First-principles data

According to r2SCAN meta-GGA, an O atom (bonded to 3 In; 3.98 Å from the defect) at an O vacancy (charge 0; the missing O was bonded to 1 In, 1 Ga and 1 Zn; nearest metals Ga at 1.5 Å, In at 1.9 Å, Zn at 2.2 Å, Ga at 3.3 Å and Ga at 3.4 Å) in InGaZnO4 in a low-density amorphous state at 4.75 g/cm³ (remark: not checked against measurements; a learned potential made the glass; with the core hole its sign may differ) has an initial-state O 1s core-level binding energy shift relative to the O average in the defect-free film of -0.75 eV and an initial-state chemical shift of the O 1s XPS binding energy from the same atom's defect-free value of -0.06 eV.